Simulation summary

## ZrNbGa in I4/mmm, (100) surface, 7.6 Å film
HSE12s results
calculated E_gap: 0.0 eV

## BaSr2Cu in R3m, La substituting for Sr (site 2 of 2), 1 in 14
mBEEF results
remark: doubtful: it includes the strain energy of another functional's geometry
substitution energy E_sub: 0.2 eV